Computed values

crystal, space group, case, theory, remark, result
4H-silicon carbide, -, "P_{Si}–Vac_{Si}, 4H polytype, charge -1, spin 1, on the hexagonal site of Si and the quasi-cubic site of Si, about Cs symmetry, nucleus: P with 4 C at 1.69 to 1.86 Å, part of the defect, 3.73 Å from the atom with the most spin", DD-PBE0 on HSE06 geometries, -, net spin on the atom (in its Voronoi cell) -0.001 electrons
"AlCl3 adsorption complex on hydroxylated wz-ZnO(10-10) (3.0 terminal OH/nm², 3.0 bridging OH/nm², 3.0 H2O/nm²)", -, molecularly adsorbed at 0.75 per nm², ωB97M-V//r2SCAN+rVV10, not checked against measurements; a bond of the surface opens, adsorption energy (against half a free Al2Cl6 molecule) -2.04 eV
otherwise uncovered (001) face of silicon in its 2×1 reconstruction, -, "band of the bend of GeH bonded to three Si (2 modes per cell) at the reacting site before the step Cl* + H* → HCl(g) (at neighbouring atoms of two dimers in one row (Ge-Cl and Ge-H)), lateral cell size 2.4 nm²", r2SCAN+rVV10, -, harmonic wavenumber of the band's lowest mode 542 cm-1; harmonic wavenumber of the band's highest mode 557 cm-1
HfF4(100) with one added HfF4 unit, -, "reaction Hf* + 4 F* + 3 SiCl4(g) → HfFCl3(g) + 3 SiFCl3(g) at the added Hf atom (originally bonded to 6 F), 1.52 nm² cell", ωB97M-V//r2SCAN+rVV10, r2SCAN+rVV10 missed its lab check on which materials etch, overall reaction energy per atom removed 1.16 eV
the reaction Ni(CH2CHCH2)* + H* → Ni* + CH3CHCH2* on Ni-terminated δ-Ni2Si(100) (axes b < a < c), -, -, rev-vdW-DF2, this method puts whole depositions too far uphill, reaction energy (each species adsorbed separately) -0.20 eV
rutile germania, #136, "Si_{Ge}, charge 0, atom: Ge with 6 O at 1.89 to 1.90 Å, 2.8 Å from the defect", HSE06 ΔSCF on r2SCAN geometries, such values missed their lab check, core-level Ge 2p binding-energy shift (relative to the perfect crystal) 0.05 eV
interstitial H in amorphous InGaZnO4, -, "charge -1, as a hydroxyl whose O is bonded to Ga at 1.88 Å, Zn at 2.28 Å, In at 2.31 Å, with the next O 1.58 Å from H", DFT-r2SCAN, a learned potential made the glass; this method's wavenumbers just missed their lab check, harmonic O-H stretch wavenumber 2643 cm-1; O-H bond length 1.021 Å; Bader charge of H 0.64 e
a-In–Ga–Zn–O with cation ratio In:Ga:Zn = 5:1:3, -, "O atom (bonded to 3 In and 1 Zn; 2.57 Å from the defect) at an O vacancy holding one H (charge +1; as H on metal; the missing O was bonded to 3 In and 1 Zn; nearest metals Zn at 1.6 Å, In at 2.1 Å, In at 2.6 Å, Zn at 3.0 Å and In at 3.0 Å)", DFT-r2SCAN, such values missed their lab check; a learned potential made the glass, quadrupole coupling C_Q of ¹⁷O 2.38 MHz; field-gradient asymmetry η 0.12
Ni diffusion along the Σ3(111)[1-10] symmetric tilt GB in bcc W, -, -, RPBE, the same calculation in r2SCAN missed its lab check, segregation energy from its most stable site in bulk W (negative if bound) -1.69 eV
gaseous SnMe3F⁻, -, "doublet, anion of: fluorotrimethyltin", ωB97X-D3(BJ), the ion is at best metastable, shortest Sn-C distance (center to ligand) 2.177 Å; longest Sn-C distance (center to ligand) 2.280 Å; Sn-F distance 2.114 Å; smallest C-Sn-C angle 96 degrees; largest C-Sn-C angle 103 degrees; smallest C-Sn-F angle 92 degrees
AlH3Cl adsorbed on the Cu (111) facet, -, -, rev-vdW-DF2, "some starts fell apart, so it may be short-lived", shortest bond from adsorbate Al to surface Cu 2.55 Å; shortest bond from adsorbate H to surface Cu 1.62 Å; Al-Cl bond length within the adsorbate 2.11 Å; longest Al-H bond length within the adsorbate 1.75 Å
β-Ga2O3, C2/m, "interstitial C, net spin 0 μB at charge +4 and 1 μB at charge +3", DFT-HSE06, one charge is never the lowest (negative U), transition level above valence band (+4/+3) 2.72 eV; transition level below conduction band (+4/+3) 1.49 eV
hydroxylated (-111) surface of monoclinic HfO2 with 2.3 terminal and 2.3 bridging OH groups per nm², -, "Hf atom (bonded to 4 N and C, and to 2 O of the surface) of intact adsorbed Hf(NEtMe)4, adsorbate coverage of 0.76 per nm²", PBEsol ΔSCF on r2SCAN+rVV10 geometries, "its lab check passed, but had no case like this; less sure for a transition metal in a compound", core-level Hf 4f7/2 binding-energy shift (relative to the substrate's own line) -0.42 eV
O-precovered Ru(0001) (11.8 O per nm²) with adsorbed Ru(CO), -, simulation cell of 1.02 nm² in the surface plane, optB88-vdW//rev-vdW-DF2, the same calculation in rev-vdW-DF2 missed its lab check on clean surfaces, "formation energy (against Ru(s), CH4(g), H2O(g) and H2(g)) 2.67 eV; change in adsorption energy from the clean surface (positive if weaker) 0.54 eV"
LuCuSi, P63/mmc, r2SCAN structure, LAK + Boltzmann transport with a constant relaxation time, the same calculation in r2SCAN missed its lab check on Hall coefficients for a constant mean free path; the mean Hall coefficient's sign depends on the scattering that is assumed, ordinary weak-field Hall coefficient at 295 K (negative if electron-like) (field along a) 14.6 ×10⁻¹⁰ m³/C; ordinary weak-field Hall coefficient at 295 K (negative if electron-like) (field along c) 11.8 ×10⁻¹⁰ m³/C; ordinary weak-field Hall coefficient at 295 K (negative if electron-like) (averaged over directions) 13.7 ×10⁻¹⁰ m³/C
reaction HfF3(NH2)(g) → HfF3(g) + NH2(g), -, -, ωB97M-V//ωB97X-D3(BJ), not checked against measurements, bond dissociation energy at 0 K 4.67 eV
an adatom of Na on free-standing monolayer 2H-WSe2, -, -, rev-vdW-DF2, depends on the cell's size; not checked against measurements, binding energy of the free neutral atom to the sheet (positive if bound) 0.75 eV
the gas-phase ion-pair formation e⁻ + Hf(CH2tBu)Cl3 → HfCl3⁻ + CH2tBu⁺ (rearranged) + e⁻, -, -, B2GP-PLYP-D3(BJ)//ωB97X-D3(BJ), not checked against measurements, thermochemical threshold energy at 0 K 8.44 eV
H interstitial defect in the vicinity of the nitrided SiO2/4H-SiC{0001} polar-face interface, -, "1.5 Å into the amorphous SiO2 from interface 1, the Si face, (0001), of 4H-SiC against nitrided SiO2, bonded to 1 C at charge +2, bonded to 1 C at charge -1, Fermi level at the VBM of 4H-SiC, against H2 molecules", DFT-HSE06, one site in one model; includes a wider rearrangement of the stack; not checked against measurements, formation energy (charge +2) -2.03 eV; formation energy (charge 0) -0.89 eV; formation energy (charge -1) 1.90 eV
"thermal (plasma-free) ALD of Mo on Mo(110), MoO2I2 + H2 chemistry", -, "doses: 10 Pa for 2 s then 100 Pa for 10 s, with 5 s purges", a mean-field microkinetic model on rev-vdW-DF2 (worse than guessing on published processes), "this model missed its lab check; saturation is unsure, as dense layers rebuild the surface; no growth of Mo; that may be false, as this functional puts deposition too far uphill", net Mo growth per cycle (100 °C) 0.00 atoms/nm²; net Mo growth per cycle (300 °C) 0.00 atoms/nm²
diamond-cubic germanium, #227, "Ir_{Ge}, net spin moment: 1 μB for charge 0, 0 μB for charge -1", DD-r2SCAN, the spin is unsure; such values missed their lab check, vertical emission energy if radiative (electron capture at charge 0) 0.06 eV; vertical photoionization energy (electron release from charge -1) 0.36 eV; vertical emission energy if radiative (hole capture at charge -1) 0.35 eV; vertical photoionization energy (hole release from charge 0) 0.64 eV
hexagonal gallium nitride, -, "Fe_{Ga}–Vac_{Ga}, charge -2, spin 3, about C1 symmetry, nucleus: Ga with 4 N at 1.90 to 1.96 Å, 3.17 Å from the atom with the most spin", DFT-HSE06, -, quadrupole coupling eQVzz/h of ⁶⁹Ga -16.7 MHz; field-gradient asymmetry η 0.52; net spin on the atom (in its Voronoi cell) 0.005 electrons; net s spin on the atom (in its PAW sphere) -0.003 electrons; net p spin on the atom (in its PAW sphere) -0.008 electrons; net d spin on the atom (in its PAW sphere) 0.013 electrons
H-covered Si(001)-(2×1) whose reaction site has one Ge atom directly underneath, -, "reaction Si3H8(g) + H* → SiH3* + Si2H6(g) (exchange with a surface group; the molecule's Si atom gives one of its own H atoms to the leaving group, and takes the surface's) at a surface Si atom, 2.36 nm² slab cell", rev-vdW-DF2//r2SCAN+rVV10, not checked against measurements, "adsorption energy before reaction (negative if bound) -0.45 eV; reaction energy (from the separated reactants to the separated products) -0.26 eV; reaction energy (from the separated reactants to the adsorbed products, before desorption) -0.56 eV; desorption energy of the gaseous product 0.30 eV"
zinc blende AlN with Li on 4.17% of the cation sites and Ti on 8.33% of the cation sites, -, "stress-free, one quasi-random Al42Ti4Li2N48 cell", r2SCAN+rVV10, -, mean Bader charge of Al 2.49 e; mean Bader charge of Li 0.87 e; mean Bader charge of Ti 2.03 e; mean Bader charge of N -2.38 e